According to LDA, a 2D slab of Nb1 O1 Se1 (P6_3mc) (2 layers) (remark: doubtful) has a workfunction of 5.56 eV.